Simulation summary

oP10-iron tetraboride, double counting: fixed, bands: r2scan, kelvin: 600
functional: r2SCAN+DMFT at 600 K with a fixed double counting
magnetic-ion contribution to the states at the poorer edge of the DMFT gap (0 if there is no gap or a wide band sets it): 0.00 %

tetragonal Cu4MgO3 (space group P-4m2)
functional: DFT-r2SCAN
atomic volume: 10.8 Å³/atom